Calculations on the reaction Se-Se + H2 → Se-H + H-Se of one molecule with one Se-Se bond in As₂Se₃ (amorphous) (reacting bond 2.37 Å long, chosen for a low transition-state energy, attacked atom Se bonded to 1 Se and 1 As, leaving atom Se bonded to 1 Se and 1 As, angle 86° to the bond) with transition-state theory on r2SCAN+rVV10 (remark: not checked against measurements; a learned potential made the glass; other bonds change too; no tunnelling or back reaction) yield a log₁₀(k_0/s⁻¹) at 25 °C, with the zero-point term absorbed into the prefactor k_0 of 11.6, an intrinsic rate constant at 400 °C with the molecule in place at the bond (log10 of the value in s⁻¹) of 1.7, a log₁₀ k_eff (effective rate per bond in s⁻¹, equilibrium with 1 bar gas, 400 °C) of -3.8, a log₁₀(k_0/s⁻¹) at 400 °C, with the zero-point term absorbed into the prefactor k_0 of 11.2, an intrinsic rate constant at 900 °C with the molecule in place at the bond (log10 of the value in s⁻¹) of 5.5 and a log₁₀ k_eff (effective rate per bond in s⁻¹, equilibrium with 1 bar gas, 900 °C) of 0.6. With transition-state theory with Eckart tunneling on PBE0-D3(BJ)//ωB97X-D3(BJ), we obtain for the gas-phase oxygen transfer TaHCp2 + N2O → TaH(O)Cp2 + N2 (remark: the same calculation in ωB97M-V missed its lab check on rates; needs a change of spin, so may be far slower; another path, which needs no crossing of spins, may set the rate; overstated, as the saddle lies below the reactants; strong spin-orbit coupling is left out; a far lower saddle may exist) a common logarithm of the limiting high-pressure second-order rate constant in cm³/(molecule·s) at 100 °C via the singlet pathway of -14.6, a common logarithm of the limiting high-pressure second-order rate constant in cm³/(molecule·s) at 200 °C via the singlet pathway of -14.6, a common logarithm of the limiting high-pressure second-order rate constant in cm³/(molecule·s) at 300 °C via the singlet pathway of -14.6 and a common logarithm of the limiting high-pressure second-order rate constant in cm³/(molecule·s) at 400 °C via the singlet pathway of -14.6. With DFT-HSE06, we obtain for Cu on the Al site (CuAl) in ordered In₀.₂₅Al₀.₇₅As in P-43m, cubic (ordered alloy) (remark: this method missed its lab check) a most positive stable charge state of 0.00 e and a lowest stable charge state q of -2 e. With r2SCAN with half a core hole, we obtain for an O atom (neighbours In at 2.09 Å (which has 5 O), In at 2.13 Å (6 O), In at 2.22 Å (6 O), In at 2.23 Å (6 O)) in In-Zn-O in the amorphous phase (In:Zn at. ratio 2:1) (quenched sample no. 2, free of defects, convolved with a 1 eV broadening function, energies calibrated on the observed peak of ZnO) (remark: not checked against measurements; a learned potential made the glass) an oxygen K-edge photoabsorption cross section at peak 1 of 3 of 1.38 Mb, a σ_peak (O K-edge, 2nd of 3 peaks) of 1.01 Mb and a peak absorption cross section σ_peak at the oxygen K edge (3rd peak out of 3) of 0.81 Mb. With DFT-HSE06, we obtain for a S–H defect pair (S_N–Hᵢ) in hexagonal GaN (total magnetization (μB): 1 for q = +1, 0 for q = 0, metastable minimum for q = +1) (remark: one charge is never the lowest (negative U); the pair isn't bound at some charges; such energies were too low in their lab check) a vertical optical emission energy, conduction band to defect, charge +1 before capture of 0.84 eV, a Franck-Condon photoionization energy for electron release from charge 0 of 2.72 eV, a vertical optical emission energy, defect to valence band, charge 0 before capture of 0.50 eV and a vertical excitation energy from the VBM to the defect level, initial charge state +1 of 2.37 eV. With rev-vdW-DF2 on r2SCAN+rVV10 geometries, we obtain for one Cl atom on free-standing monolayer h-BN with a single N vacancy (the relaxed defect's two sides differ, and one is called the upper) (remark: r2SCAN+rVV10 missed the one such barrier measured; the atom probably desorbs more easily than it passes; assumes that the spin changes freely; partly strain, at r2SCAN+rVV10's lattice constant) a penetration barrier from the upper side, relative to the initially adsorbed state of 5.40 eV and a penetration barrier from the lower side, relative to the initially adsorbed state of 5.40 eV. With LAK on r2SCAN geometries, we obtain for an O atom (bonded to 3 In; 2.02 Å from the defect) at an O vacancy (charge +2; the missing O was bonded to 2 In and 1 Zn; nearest metals In at 2.4 Å, Zn at 2.5 Å, In at 2.6 Å, In at 3.3 Å and In at 3.6 Å) in amorphous mixed oxide of indium, gallium and zinc in the atomic proportions 10:1:1 (remark: such values missed their lab check; a learned potential made the glass; the structure isn't a minimum in HSE06; includes a lasting rearrangement of the glass) a ¹⁷O quadrupole coupling C_Q (eQV_zz/h) of -3.23 MHz. With r2SCAN with HSE06 band edges, we obtain for Cd on Ta's site in Aurivillius-phase SrBi2Ta2O9 in Cmc21 (remark: such peaks were too low in GaN) an E_em (radiative e⁻ capture, initial charge 0) of 1.04 eV. With r2SCAN on r2SCAN+rVV10 geometries, we obtain for a C atom (in C4H10AlO3; bonded to 2 H, C and Al) of the adsorbed product of the step O-AlEt2* + O3 → O-AlEt(OOOEt)* (earlier: AlEt3 monomer binds at O-H and loses Et as C2H6) on α-cristobalite SiO2(101) with 4.9 single silanols per nm² (coverage 0.61 per nm²) (remark: the product may have lower forms) a Q_Bader of C (ground state) of -0.68 e, a Bader charge on C in the core-hole state, including the charge of the hole of -1.32 e and an adsorbate Bader electron gain in the core-hole state (overstates charge transfer) of 0.09. Calculations on CdTe (F-43m) with I on 6.25% of the Te sites (9.0×10²⁰ cm⁻³) (periodic array of neutral dopants, at the undoped r2SCAN+rVV10 lattice) with DFT-r2SCAN (remark: not checked against measurements; rough, as the carriers share unlike valleys) yield a mean Δa/a_0 (free cell) of 0.621 %, a (Δa/a)/N_dopant of 6.87 Å3 and a calculated strain-only band gap change ΔE_g on doping of -0.060 eV. With HSE06 on r2SCAN geometries, we obtain for the recoil ejection of F from the surface of monoclinic HfO₂(-111), starting from the bare surface, with 2 F put in place of O at 0.8 per nm² (primary knock-on atom F in the topmost position, 3 F–Hf bonds to the slab, directed along the normal toward vacuum, 1.31 nm² cell, 0 K) (remark: not checked against measurements) a neutral F removal energy at frozen geometry of 6.79 eV. Calculations on the reaction Cr* + CH3COOH(g) → Cr(CH3COO)* + H* (on O) at a top Cr atom (originally bonded to 5 O) on bare (01-12) facet of Cr₂O₃ (1.32 nm² supercell) with ωB97M-V//r2SCAN+rVV10 (remark: not checked against measurements) yield a ΔE_uptake of the ligand of -2.86 eV. With r2SCAN with a full core hole, we obtain for the mean spectrum of 8 random O atoms in melt-quenched amorphous InGaZnO₄ (quench rate 270 K/ps) (quenched sample no. 6, free of defects, convolved with a 1 eV broadening function, energies calibrated on the observed peak of ZnO) (remark: not checked against measurements; a learned potential made the glass) an absorption cross-section at the only O K-edge peak of 1.05 Mb. With r2SCAN-D4//ωB97X-D3(BJ), we obtain for gaseous Ru(CO)2(tBu-dad) (name: dicarbonyl(1,4-di-tert-butyl-1,4-diazabutadiene)ruthenium) (remark: the singlet is spin-contaminated, so the true gap is probably about twice this; a ground state's spin is unsure) a S–T gap E_singlet − E_triplet (without ZPVE) of 0.01 eV. Calculations on diffusion of the pair of substitutional Al and a vacancy on Si sites in bulk fluorite CoSi2 with DFT-r2SCAN (remark: not checked against measurements) yield a migration activation energy of 2.02 eV. With rev-vdW-DF2, we obtain for MoOCl₃ on C₂H₅-precovered Mo(110) (3.6 C₂H₅/nm²) (supercell area of 1.12 nm²) (remark: it may split as it lands) a shortest bond between an Mo atom of the adsorbate and an Mo atom of the surface of 2.43 angstrom, a minimum bond length from adsorbed-species chlorine to surface molybdenum of 2.60 angstrom, a minimum bond length from adsorbed-species oxygen to surface molybdenum of 2.07 angstrom, a maximum Mo–Cl bond distance in the adsorbate of 2.53 angstrom and an internal Mo-O bond length of the adsorbate of 2.14 angstrom. Calculations on the reaction Rh(Me-amd)(CO)2(g) + 2 H2O(g) → Rh(s) + CH3NC(CH3)NCH2(g) + 2 CO2(g) + 5/2 H2(g) (Me-amd: N,N'-dimethylacetamidinate) with r2SCAN+rVV10//rev-vdW-DF2 (remark: this method missed its lab check, putting depositions too far uphill) yield a reaction energy without zero-point or thermal corrections of 1.19 eV, a free energy of reaction, ΔG_r, at 200 °C and a partial pressure of 1 bar for each gas of -0.58 eV, a free energy of reaction, ΔG_r, at 300 °C and a partial pressure of 1 bar for each gas of -0.84 eV and a free energy of reaction, ΔG_r, at 400 °C and a partial pressure of 1 bar for each gas of -1.11 eV. With ωB97M-V//ωB97X-D3(BJ), we obtain for gaseous CrCp(OH) (name: (cyclopentadienyl)(hydroxo)chromium) a weight of Cr-centered 3d orbitals in the relaxed anion's excess-electron orbital of 70 %, a weight of C-centered 2p orbitals in the relaxed anion's excess-electron orbital of 18 %, a weight of O-centered 2p orbitals in the relaxed anion's excess-electron orbital of 9 % and an RMS radius of the excess-electron orbital in the relaxed anion of 1.5 angstrom. With DFT-HSE06, we obtain for interstitial H near the Si(111)/Si₃N₄ interface (5.8 Å from interface 1 into the Si, q = +1: bonded to 2 Si, q = -1: bonded to 1 Si) (remark: one site in one model) a net magnetic moment (spin only) in charge state 0 of 1 μB, a distance from the H atom to its nearest bonded neighbor, Si, in the 0 charge state of 1.601 angstrom, a partial charge of the hydrogen atom from intrinsic atomic orbitals, charge state 0 of -0.10 e and a largest local magnetic moment by Hirshfeld analysis, on Si, charge state 0 of 0.24 μB. With HISS, we obtain for Co on the Sn site (CoSn) in tetragonal rutile SnO₂ (total magnetization (μB): 1 for q = 0, 2 for q = -1, metastable minimum for q = -1) (remark: a lower electronic state was found; such values missed their lab check) a PL FWHM (0 K, electron capture, initial charge 0) of 0.60 eV and a spectral width of the emission at T = 0 K (h⁺ capture, initial q = -1) of 0.50 eV. With transition-state theory on r2SCAN+rVV10 with PBEsol's prefactor, we obtain for a single Bi adatom at an A step (with a square microfacet) of Ru(0001) (remark: this method missed its lab check on barriers; the slab's magnetism may be an artefact) an edge-diffusion jump rate per path along the base of the step at 25 °C of 13000 s⁻¹, an edge-diffusion jump rate per path along the base of the step at 100 °C of 590000 s⁻¹, an edge-diffusion jump rate per path along the base of the step at 250 °C of 4.5e+07 s⁻¹ and an edge-diffusion jump rate per path along the base of the step at 400 °C of 5e+08 s⁻¹. With HISS, we obtain for P on Si's site next to a vacancy of C in 4H-SiC in P63mc (on the hexagonal site of Si and the quasi-cubic site of C, net spin 0 μB at charge +3 and 1 μB at charge +2, in a metastable form at charge +2) (remark: the pair isn't bound at some charges; such barriers missed their lab check, and real ones can be far lower) a Marcus barrier for conduction-band electron capture by the +3 charge state of 1.80 eV, a classical barrier for hole capture at charge state +2 (configuration-coordinate diagram) of 0.06 eV and an activation barrier for capture of a hole at charge +2, Marcus model of 0.05 eV. Calculations on an O atom (bonded to 3 Ga; 2.86 Å from the defect) at an O vacancy (charge +2; the missing O was bonded to 3 Ga; nearest metals Ga at 1.8 Å, Ga at 1.9 Å, Ga at 3.3 Å, Ga at 3.5 Å and Ga at 3.6 Å) in amorphous In-Ga oxide (In:Ga = 1:5) with DFT-r2SCAN (remark: not checked against measurements; a learned potential made the glass; includes a lasting rearrangement of the glass; without the cell's charged background, about 0.2 eV higher per unit of positive charge; with the core hole its sign may differ) yield an O 1s XPS binding energy shift (initial-state approximation) referenced to the mean of all O sites in the defect-free film of 0.36 eV and a defect-induced initial-state shift in the O 1s binding energy of the same atom of 0.20 eV. Calculations on an Al atom (in CH3AlCl; bonded to C and Cl, and to 2 Cl of the surface) of reacted AlMe2Cl (split into CH3AlCl2 (with Cl from the slab, on Cl) and CH3 (on Si)) on Cl/Si₀.₅Ge₀.₅(100)-(2×1) with two Cl per dimer, one on each atom (coverage 0.82 × 10¹⁴ cm⁻²) with HSE06 ΔSCF on r2SCAN+rVV10 geometries (remark: its lab check passed, but had no case like this; one random arrangement of the alloy; its calibration, in a metal, may not carry over; other products may be lower) yield an Al 2p3/2 core-level binding energy (CLBE, from the surface's pre-adsorption vacuum level, aligned to one measured peak) of 79.73 eV. Calculations on an interstitial Ni atom (Niᵢ) in Pd₂Si in P-62m, hexagonal with RPBE on r2SCAN geometries (remark: not checked against measurements; it pushes an atom of Pd off its site) yield a solution energy of Ni relative to bulk Ni of 0.36 eV. Calculations on a gain peak (mostly the antisymmetric C-H stretch of CH3 bonded to Si) in the infrared difference spectrum (after less before, reacting groups only, field normal to the surface, 20 cm-1 line width) of the step SiMe2(NMe2)2 → SiMe2(NMe2)* + NMe2* on adsorbate-free α-Al₂O₃(0001) (1.4 nm² surface cell) with r2SCAN+rVV10 (remark: not checked against measurements; other bonds also changed, which the equation doesn't show; the product may have lower forms) yield an IR intensity gained per cell (single-line equivalent at equal height) of 4.6 km/mol. Calculations on H adsorbed on the Si-terminated (112) surface of tetragonal WSi₂ with 4.8 preadsorbed Cl atoms per nm² (supercell area of 1.24 nm²) with rev-vdW-DF2 (remark: this method missed its lab check on clean surfaces) yield an E_f [reference species: H₂(g)] of -0.26 eV and an E_ads − E_ads(clean surface), positive if weaker of 0.31 eV. With LAK on r2SCAN geometries, we obtain for an O atom (bonded to 1 In and 3 Ga; to 1 In and 2 Ga without the defect; 3.44 Å from the defect) at an O vacancy (charge 0; the missing O was bonded to 2 Ga; nearest metals Ga at 1.7 Å, Ga at 1.7 Å, Zn at 2.7 Å, Ga at 2.9 Å and Zn at 3.1 Å) in amorphous mixed oxide of indium, gallium and zinc in the atomic proportions 1:4:1 (remark: such values missed their lab check; a learned potential made the glass) a ¹⁷O quadrupole coupling C_Q (eQV_zz/h) of 2.18 MHz. With ωB97X-D3(BJ), we obtain for the gas-phase ligand exchange InCl3 + GeH4 → InHCl2 + GeH3Cl a distance between the newly bonded In and H atoms in the first product of 1.69 angstrom, a Mayer bond order between the newly bonded In and H atoms in the first product of 0.95, a Hirshfeld charge of In in the first product of 0.62 e, a r_Ge–Cl (new bond in product 2) of 2.15 angstrom, a Ge-Cl Mayer BO (bond formed, product 2) of 1.01 and a q_Hirshfeld(Ge) in product 2 of 0.33 e. Calculations on a loss peak (mostly the symmetric B-F stretch of F bonded to B) in the infrared difference spectrum (after less before, reacting groups only, field normal to the surface, 20 cm-1 line width) of the step F* + BF2* → BF3 (earlier: BF3 dissociates at its bond to F) on pristine Ir(111) (1.0 nm² surface cell) with r2SCAN+rVV10 (remark: such values missed their lab check in r2SCAN+rVV10; the product may have lower forms) yield a harmonic vibrational frequency of 1105 cm-1. Calculations on the aqueous cleavage of the Si-O bond of Si(CH3)2-O in the ring Si(CH3)2O(SiH2O)3 (a cluster model of a low-k organosilicate) by HF2⁻ (3 further explicit waters, etchant at 1 mol/L, associative path) with ωB97M-V/C-PCM//B3LYP-D4 (remark: this method missed its lab check) yield a Gibbs free energy of association of the separated reactants into the reactant complex at 25 °C of 38.8 kJ mol⁻¹, a Gibbs free energy of the first transition state (Si-F bond formation) relative to the separated reactants at 25 °C of 79.5 kJ mol⁻¹, a G_rel of the intermediate (adduct, 25 °C, separated reactants as reference) of 74.9 kJ mol⁻¹ and a ΔG(separated reactants → product complex) at 25 °C of 38.3 kJ mol⁻¹. With LAK on r2SCAN geometries, we obtain for an O atom (neighbours Ga at 1.83 Å (which has 4 O), Ga at 1.88 Å (4 O), In at 2.18 Å (6 O); 2.45 Å from the defect) at interstitial H (charge -1; as H on metal; nearest metals Ga at 1.5 Å, Ga at 2.6 Å, Ga at 2.9 Å, In at 2.9 Å and Ga at 3.0 Å) in In-Ga-O in the amorphous phase (In:Ga at. ratio 1:1) (remark: such values missed their lab check; a learned potential made the glass; usually not the lowest form at this charge; includes a lasting rearrangement of the glass) a ¹⁷O quadrupole coupling C_Q (eQV_zz/h) of 4.07 MHz and an EFG tensor asymmetry of 0.60.